First-principles data

Crystal  Case  Theory  Remark  Theoretical mean position of the lowest impurity band in the minority spin channel within the gap above E<sub>VBM</sub> [eV]  Theoretical E<sub>min</sub>(IB, minority spin) − E<sub>VBM</sub> for the lowest in-gap impurity band [eV]  Theoretical maximum energy of the lowest minority-spin defect band in the gap above the valence band edge [eV]  Occupancy of the lowest minority-spin impurity band in the band gap [%]  As-projected weight of the lowest spin-minority gap impurity band [%]  Share of the lowest minority-spin intragap impurity band carried by the host atoms adjacent to the As dopant [%]
HfS<sub>2</sub> (P-3m1) with 1.04% of the S sites occupied by As (3.1×10²⁰ cm⁻³)  bulk layered crystal, periodic array of neutral dopants, at the undoped r2SCAN+rVV10 lattice, no spin-orbit coupling  LAK on r2SCAN+rVV10 geometries  not checked against measurements; the valence band edge is ill-defined  0.13  0.03  0.24  100  28  17